1. C-doped Pca2₁ ZrO₂ with C substituting on 3.12% of the anion sublattice and compensating O vacancies on 3.12% of O sites, no external stress, supercell composition Zr₃₂C₂O₆₀: r2SCAN+rVV10 (remark: not checked against measurements) bulk modulus (Voigt–Reuss–Hill average) 214 GPa, G_H 97 GPa
2. polar orthorhombic (Pca21) Hf0.5Zr0.5O2 with Sr on 3.12% of the cation sites and Ta on 6.25% of the cation sites, stress-free, one quasi-random Zr15Hf14Ta2SrO64 cell: r2SCAN+rVV10 (remark: not checked against measurements) bulk modulus (Voigt–Reuss–Hill average) 212 GPa, G_H 110 GPa
3. tetragonal (P42/nmc) HfO2 with Al on 12.5% of the cation sites and Mo on 6.25% of the cation sites, stress-free, one quasi-random Hf26Al4Mo2O64 cell: r2SCAN+rVV10 (remark: not checked against measurements; the tetragonal cell is distorted, and is tetragonal only on average) bulk modulus (Voigt–Reuss–Hill average) 188 GPa, G_H 69 GPa
4. ZrO₂:(Sc,Cl) in the polar Pca2₁ phase, 6.25% cation-site Sc and 3.12% anion-site Cl, zero pressure, one Zr₃₀Sc₂O₆₂Cl₂ SQS: r2SCAN (remark: not checked against measurements) bulk modulus (Voigt–Reuss–Hill average) 186 GPa, G_H 99 GPa
5. orthorhombic Pca2_1 HfO₂:Sr (3.12% of cation sites) with compensating vacancies on 1.56% and additional uncompensated vacancies on 3.12% of the O sites, zero pressure, one Hf₃₁SrO₆₁ SQS: HSE06 (remark: not checked against measurements) bulk modulus (Voigt–Reuss–Hill average) 203 GPa, G_H 105 GPa
6. Hf₀.₅Zr₀.₅O₂:(Sc,W) in the polar Pca2₁ phase, on 12.5% and 6.25% of cation sites respectively, zero pressure, one Hf₁₃Zr₁₃Sc₄W₂O₆₄ SQS: r2SCAN+rVV10 (remark: not checked against measurements) bulk modulus (Voigt–Reuss–Hill average) 194 GPa, G_H 106 GPa
7. ZrO₂:(Sr,Nb) in the polar Pca2₁ phase, on 6.25% and 12.5% of cation sites respectively, zero pressure, one Zr₂₆Nb₄Sr₂O₆₄ SQS: LDA (remark: not checked against measurements) bulk modulus (Voigt–Reuss–Hill average) 211 GPa, G_H 95 GPa
8. HfO₂:(La,H) in the polar Pca2₁ phase, 3.12% cation-site La and 1.56% anion-site H, zero pressure, one Hf₃₁LaO₆₃H SQS: r2SCAN (remark: not checked against measurements) bulk modulus (Voigt–Reuss–Hill average) 214 GPa, G_H 113 GPa
9. calcium and molybdenum co-doped tetragonal-phase HfO₂ (P42/nmc), at 3.12% and 3.12% of cation sites, respectively, zero pressure, one Hf₃₀CaMoO₆₄ SQS: r2SCAN+rVV10 (remark: not checked against measurements) bulk modulus (Voigt–Reuss–Hill average) 164 GPa, G_H 41 GPa
10. Hf₀.₇₅Zr₀.₂₅O₂ (polar orthorhombic Pca2₁) doped with Ba on 6.25% of the cation sublattice and charge-balanced by vacancies on 3.12% of O sites, zero pressure, one Hf₂₃Zr₇Ba₂O₆₂ SQS: PBEsol (remark: not checked against measurements) bulk modulus (Voigt–Reuss–Hill average) 184 GPa, G_H 95 GPa
11. Hf₀.₅Zr₀.₅O₂:(Al,Mo) in the polar Pca2₁ phase, on 12.5% and 6.25% of cation sites respectively, zero pressure, one Hf₁₃Zr₁₃Al₄Mo₂O₆₄ SQS: PBEsol (remark: not checked against measurements; uncertain, as one strain is very soft) bulk modulus (Voigt–Reuss–Hill average) 153 GPa, G_H 75 GPa
12. polar orthorhombic (Pca21) HfO2 with Y on 3.12% of the cation sites and P on 3.12% of the cation sites, stress-free, one quasi-random Hf30YPO64 cell: r2SCAN+rVV10 (remark: not checked against measurements) bulk modulus (Voigt–Reuss–Hill average) 211 GPa, G_H 107 GPa
13. Hf₀.₅Zr₀.₅O₂:(Ga,P) in the polar Pca2₁ phase, on 6.25% and 6.25% of cation sites respectively, zero pressure, one Hf₁₄Zr₁₄Ga₂P₂O₆₄ SQS: PBEsol (remark: not checked against measurements) bulk modulus (Voigt–Reuss–Hill average) 181 GPa, G_H 81 GPa
14. polar orthorhombic (Pca21) HfO2 with La on 3.12% of the cation sites and V on 3.12% of the cation sites, stress-free, one quasi-random Hf30LaVO64 cell: r2SCAN (remark: not checked against measurements) bulk modulus (Voigt–Reuss–Hill average) 184 GPa, G_H 100 GPa